Simulation summary

compound	system	functional	remark	result
amorphous In-Ga-Zn oxide (In:Ga:Zn = 2:1:2)	Ga atom (bonded to 4 O at 1.79 to 1.88 Å), defect-free, quenched sample 3	HSE06 on r2SCAN geometries	such values missed their lab check; a learned potential made the glass	quadrupole coupling C_Q of ⁷¹Ga -18.3 MHz
a-InGaZnO₄ cooled at a rate of 3 × 10¹² K/s	Ga atom (bonded to 4 O; 2.93 Å from the defect) at an O vacancy holding two H (charge 0; as two H on metals; the missing O was bonded to 3 Ga; nearest metals Ga at 1.6 Å, Ga at 2.1 Å, Ga at 2.8 Å, Ga at 2.9 Å and Zn at 3.3 Å)	HSE06 on r2SCAN geometries	such values missed their lab check; a learned potential made the glass; includes a lasting rearrangement of the glass	quadrupole coupling C_Q of ⁷¹Ga 19.0 MHz
amorphous phase of In-Ga-Zn-O with 1:4:1 cation stoichiometry	Ga atom (bonded to 4 O; 3.13 Å from the defect) at an O vacancy holding one H (charge +1; as H on metal; the missing O was bonded to 1 In and 2 Ga; nearest metals Zn at 2.0 Å, In at 2.3 Å, Ga at 2.7 Å, Ga at 3.1 Å and Ga at 3.4 Å)	HSE06 on r2SCAN geometries	such values missed their lab check; a learned potential made the glass; includes a lasting rearrangement of the glass	quadrupole coupling C_Q of ⁷¹Ga 14.0 MHz
amorphous In-Ga-Zn oxide (In:Ga:Zn = 1:3:2)	Ga atom (bonded to 4 O; 3.81 Å from the defect) at an O vacancy (charge 0; the missing O was bonded to 2 In, 1 Ga and 1 Zn; nearest metals In at 1.8 Å, In at 1.9 Å, Ga at 2.2 Å, Zn at 2.5 Å and Ga at 3.6 Å)	r2SCAN	such values missed their lab check; a learned potential made the glass	quadrupole coupling C_Q of ⁷¹Ga 9.5 MHz; field-gradient asymmetry η 0.12
amorphous phase of In-Ga-Zn-O with 3:2:1 cation stoichiometry	Ga atom (bonded to 5 O; 3.68 Å from the defect) at interstitial H (charge -1; as H on metal; nearest metals In at 1.9 Å, In at 1.9 Å, Zn at 2.7 Å, In at 3.2 Å and In at 3.3 Å)	r2SCAN	such values missed their lab check; a learned potential made the glass; usually not the lowest form at this charge	quadrupole coupling C_Q of ⁷¹Ga -16.2 MHz; field-gradient asymmetry η 0.56
amorphous Ga2O3	Ga atom (bonded to 5 O at 1.85 to 2.02 Å) (the highest in coupling of 3 such), defect-free, quenched sample 2	HSE06 on r2SCAN geometries	such values missed their lab check; a learned potential made the glass	quadrupole coupling C_Q of ⁷¹Ga -10.4 MHz
amorphous phase of In-Ga-Zn-O with 1:2:1 cation stoichiometry	Ga atom (bonded to 4 O at 1.78 to 1.94 Å), pristine, quenched model 1	r2SCAN with semicore states	such values missed their lab check; a learned potential made the glass	quadrupole coupling C_Q of ⁷¹Ga 24.2 MHz
amorphous phase of In-Ga-Zn-O with 1:3:6 cation stoichiometry	Ga atom (bonded to 4 O; 2.49 Å from the defect) at an O vacancy (charge +2; the missing O was bonded to 1 Ga and 3 Zn; nearest metals Zn at 2.1 Å, Zn at 2.4 Å, Ga at 2.5 Å, Ga at 2.9 Å and Zn at 3.2 Å)	r2SCAN	such values missed their lab check; a learned potential made the glass; the structure isn't a minimum in HSE06; includes a lasting rearrangement of the glass; the sign means little, as η is near 1	quadrupole coupling C_Q of ⁷¹Ga -9.5 MHz; field-gradient asymmetry η 0.91
amorphous phase of In-Ga-Zn-O with 2:2:1 cation stoichiometry	Ga atom (bonded to 4 O at 1.84 to 1.89 Å), pristine, quenched model 8	r2SCAN with semicore states	such values missed their lab check; a learned potential made the glass; the sign means little, as η is near 1	quadrupole coupling C_Q of ⁷¹Ga 17.7 MHz
a-In-Ga-O (cation ratio In:Ga = 3:1)	Ga atom (bonded to 5 O; 2.57 Å from the defect) at interstitial H (charge +1; as a hydroxyl; nearest metals In at 2.4 Å, Ga at 2.6 Å, In at 2.7 Å, In at 2.9 Å and Ga at 3.2 Å)	LAK on r2SCAN geometries	such values missed their lab check; a learned potential made the glass	quadrupole coupling C_Q of ⁷¹Ga -16.8 MHz
amorphous Ga-Zn oxide (Ga:Zn = 5:1)	Ga atom (bonded to 4 O; 2.99 Å from the defect) at interstitial H (charge -1; as H on metal; nearest metals Ga at 1.6 Å, Ga at 2.1 Å, Ga at 3.0 Å, Ga at 3.1 Å and Zn at 3.3 Å)	LAK on r2SCAN geometries	such values missed their lab check; a learned potential made the glass; usually not the lowest form at this charge; includes a lasting rearrangement of the glass	quadrupole coupling C_Q of ⁷¹Ga 14.7 MHz
amorphous phase of In-Ga-Zn-O with 3:1:1 cation stoichiometry	Ga atom (bonded to 4 O at 1.80 to 1.91 Å), pristine, quenched model 1	LAK on r2SCAN geometries	such values missed their lab check; a learned potential made the glass	quadrupole coupling C_Q of ⁷¹Ga 19.1 MHz
amorphous In-Ga oxide (In:Ga = 1:1)	Ga atom (bonded to 5 O; to 4 O without the defect; 2.45 Å from the defect) at interstitial H (charge -1; as a hydroxyl; nearest metals Ga at 2.4 Å, Ga at 2.5 Å, Ga at 2.5 Å, Ga at 2.8 Å and In at 2.9 Å)	HSE06 on r2SCAN geometries	such values missed their lab check; a learned potential made the glass; it may ionize in a larger cell; metals trap two of the electrons, and in HSE06 such forms are almost never as stable as charge +1; includes a lasting rearrangement of the glass	quadrupole coupling C_Q of ⁷¹Ga -20.2 MHz
amorphous phase of In-Ga-Zn-O with 2:3:1 cation stoichiometry	Ga atom (bonded to 4 O at 1.82 to 1.94 Å), pristine, quenched model 2	HSE06 on r2SCAN geometries	such values missed their lab check; a learned potential made the glass	quadrupole coupling C_Q of ⁷¹Ga -27.6 MHz
amorphous phase of In-Ga-Zn-O with 4:2:3 cation stoichiometry	Ga atom (bonded to 4 O; 3.78 Å from the defect) at an O vacancy (charge +2; the missing O was bonded to 2 In and 1 Ga; nearest metals In at 2.3 Å, In at 2.3 Å, Ga at 2.4 Å, Zn at 2.6 Å and Zn at 3.4 Å)	LAK on r2SCAN geometries	such values missed their lab check; a learned potential made the glass	quadrupole coupling C_Q of ⁷¹Ga 15.8 MHz
amorphous phase of In-Ga-Zn-O with 2:1:1 cation stoichiometry	Ga atom (bonded to 5 O; to 6 O without the defect; 4.00 Å from the defect) at an O vacancy holding one H (charge -1; as H on metal; the missing O was bonded to 4 In; nearest metals In at 1.9 Å, In at 2.4 Å, In at 2.7 Å, In at 2.9 Å and In at 3.5 Å)	LAK on r2SCAN geometries	such values missed their lab check; a learned potential made the glass; it may ionize in a larger cell; metals trap two of the electrons, and in HSE06 such forms are almost never as stable as charge +1; the sign means little, as η is near 1	quadrupole coupling C_Q of ⁷¹Ga -7.2 MHz
amorphous In-Ga-Zn oxide (In:Ga:Zn = 1:1:4)	Ga atom (bonded to 5 O; 3.16 Å from the defect) at interstitial H (charge +1; as a hydroxyl; nearest metals Zn at 2.3 Å, Zn at 2.4 Å, Zn at 2.4 Å, In at 2.5 Å and Zn at 2.6 Å)	LAK on r2SCAN geometries	such values missed their lab check; a learned potential made the glass; includes a lasting rearrangement of the glass; the sign means little, as η is near 1	quadrupole coupling C_Q of ⁷¹Ga -17.3 MHz
a-Ga-Zn-O (cation ratio Ga:Zn = 1:1)	Ga atom (neighbours O at 1.83, 1.85 and 1.91 Å; H at 1.56 Å; nearest metal Zn at 2.85 Å; 1.56 Å from the defect) at interstitial H (charge -1; as H on metal; nearest metals Ga at 1.6 Å, Zn at 2.4 Å, Ga at 3.0 Å, Ga at 3.2 Å and Zn at 3.3 Å)	LAK on r2SCAN geometries	such values missed their lab check; a learned potential made the glass; usually not the lowest form at this charge	quadrupole coupling C_Q of ⁷¹Ga -20.9 MHz; field-gradient asymmetry η 0.88
a-In-Ga-O (cation ratio In:Ga = 1:2)	Ga atom (bonded to 5 O; 3.60 Å from the defect) at an O vacancy holding two H (charge +2; as one H on metal and a hydroxyl; the missing O was bonded to 4 Ga; nearest metals Ga at 1.8 Å, Ga at 2.0 Å, Ga at 2.2 Å, Ga at 2.2 Å and Ga at 3.3 Å)	r2SCAN	such values missed their lab check; a learned potential made the glass	quadrupole coupling C_Q of ⁷¹Ga -22.8 MHz; field-gradient asymmetry η 0.52
amorphous phase of In-Ga-Zn-O with 3:1:2 cation stoichiometry	Ga atom (bonded to 4 O; 3.51 Å from the defect) at an O vacancy (charge +2; the missing O was bonded to 1 In and 3 Zn; nearest metals Zn at 2.2 Å, In at 2.3 Å, Zn at 2.5 Å, Zn at 2.5 Å and Zn at 3.4 Å)	r2SCAN	such values missed their lab check; a learned potential made the glass	quadrupole coupling C_Q of ⁷¹Ga 12.5 MHz; field-gradient asymmetry η 0.79
a-In-Ga-O (cation ratio In:Ga = 1:5)	Ga atom (bonded to 4 O at 1.83 to 1.88 Å) (the higher in coupling of 2 such), pristine, quenched model 1	LAK on r2SCAN geometries	such values missed their lab check; a learned potential made the glass	quadrupole coupling C_Q of ⁷¹Ga 22.7 MHz